MoSrF6 (P312); hybrid DFT (HSE06); lattice constant a 5.468 Å; lattice constant c 5.329 Å; density 3.580 g/cm³; mean distance to the nearest neighbour 2.014 Å; shortest distance from Sr to its first shell of neighbours 2.439 Å; longest distance from Sr to its first shell of neighbours 2.439 Å
Al4CuCoTi4 (Amm2); EAM (force field) (remark: doubtful: it relaxed to a cell whose proportions differ from the given one's by over 8%); shear modulus (Hill average) 30.33 GPa; Young's modulus (Hill average) 80.38 GPa; highest zone-centre vibration of the computed cell 297.9 cm⁻¹; energy of mixing from Ti2CoAl2 and Ti2CuAl2 in the I4mm structure 1.440 meV/atom; Poisson's ratio (Hill average) 0.325; longitudinal speed of sound in a polycrystal 5.189 km/s
In5GaS8 (I-4); PET-OMAD-S (machine-learned potential); lowest optical phonon at the zone centre (negative if imaginary) 33.64 cm⁻¹
SnNiGe (F-43m); optPBE-vdW; volume 18.7 Å³/atom